{"compound": "Au2(SeO3)2(SeO4)", "space_group": "Cmc2_1, #36", "method": "HSE06", "electronic permittivity": 3.96, "refractive index": 1.99, "birefringence": 0.416, "reflectance below the gap": 0.110, "electronic polarisability [Å³ per formula unit]": 25.8}